Computed values

Within r²SCAN, Ti4HfN6 in Cmcm, orthorhombic is found to have an unscreened free-electron (Drude) plasma energy of 3.17 eV, a lowest principal unscreened plasma frequency of 1.59 eV, a first (lowest) plasmon energy of 13.24 eV, a percentage of solar radiation absorbed by an opaque slab of 59 %, a T_lum (film thickness 10 nm) of 63 % and a bandwidth of hyperbolic dispersion of 0.05 eV. Al4In2Y3 in C2/m, monoclinic was studied in r²SCAN, where its unscreened free-electron (Drude) plasma energy equals 3.78 eV, its lowest principal unscreened plasma frequency equals 3.47 eV, its first (lowest) plasmon energy equals 13.83 eV, its percentage of solar radiation absorbed by an opaque slab equals 44 %, its T_lum (film thickness 10 nm) equals 20 % and its bandwidth of hyperbolic dispersion equals 0.00 eV. RhSi4P4 in P1, triclinic was studied in r²SCAN, where its unscreened free-electron (Drude) plasma energy equals 3.03 eV, its lowest principal unscreened plasma frequency equals 2.43 eV, its percentage of solar radiation absorbed by an opaque slab equals 61 %, its T_lum (film thickness 10 nm) equals 58 %, its bandwidth of hyperbolic dispersion equals 0.00 eV and its mean imaginary part of the interband dielectric function from 800 to 2500 nm equals 12. Within r²SCAN, Mo2Si in I4/mcm, tetragonal is found to have an unscreened free-electron (Drude) plasma energy of 4.90 eV, a lowest principal unscreened plasma frequency of 4.06 eV, a first (lowest) plasmon energy of 23.10 eV, a percentage of solar radiation absorbed by an opaque slab of 39 %, a T_lum (film thickness 10 nm) of 18 % and a bandwidth of hyperbolic dispersion of 0.00 eV. Al3InZr12 in P4/mmm, tetragonal was studied in r²SCAN, where its unscreened free-electron (Drude) plasma energy equals 3.39 eV, its lowest principal unscreened plasma frequency equals 3.26 eV, its first (lowest) plasmon energy equals 15.97 eV, its percentage of solar radiation absorbed by an opaque slab equals 38 %, its T_lum (film thickness 10 nm) equals 19 % and its bandwidth of hyperbolic dispersion equals 0.00 eV. CaBaN in P3m1, trigonal was studied in r2SCAN+rVV10, where its unscreened free-electron (Drude) plasma energy equals 2.54 eV, its lowest principal unscreened plasma frequency equals 0.99 eV, its first (lowest) plasmon energy equals 8.31 eV, its threshold photon energy ħω_ib for interband absorption equals 0.81 eV, its percentage of solar radiation absorbed by an opaque slab equals 73 % and its T_lum (film thickness 10 nm) equals 63 %. Ag2CuMg in Fm-3m, cubic was studied in r²SCAN, where its unscreened free-electron (Drude) plasma energy equals 8.97 eV, its first (lowest) plasmon energy equals 7.81 eV, its plasmonic figure of merit −ε′/ε″ at 633 nm equals 11, its percentage of solar radiation absorbed by an opaque slab equals 12 %, its T_lum (film thickness 10 nm) equals 61 % and its mean imaginary part of the interband dielectric function from 800 to 2500 nm equals 6.0. Cu3SeS in Ama2 was studied in r²SCAN, where its unscreened free-electron (Drude) plasma energy equals 2.33 eV, its lowest principal unscreened plasma frequency equals 1.16 eV, its first (lowest) plasmon energy equals 1.79 eV, its width Δ(ħω) of the transparency band above the plasmon equals 0.25 eV, its percentage of solar radiation absorbed by an opaque slab equals 67 % and its T_lum (film thickness 10 nm) equals 80 %.